When an excess Rh atom dissolved in methylated organosilicate (SiCOH), one –CH3 per Si (EF halfway between the valence and conduction band edges) is calculated with DD-PBE0 on r2SCAN geometries (remark: not checked against measurements; the glass is a bond-switching model; this method may prefer other sites), the most stable charge state is 1 e.
We ran r2SCAN ΔSCF on r2SCAN+rVV10 geometries on a Sn atom (bonded to 4 O, and to 2 O of the surface) of intact adsorbed Sn(OMe)4 on (101) face of alpha-cristobalite SiO2 carrying 4.9 hydroxyls per square nanometre as single silanols (surface coverage 0.61 nm⁻²) (remark: its lab check passed, but had no case like this; its calibration, in a metal, may not carry over) and found that its core-level Sn 3d5/2 binding energy (from the vacuum level of the adsorbate-free surface, calibrated to one measured line) is 492.64 eV.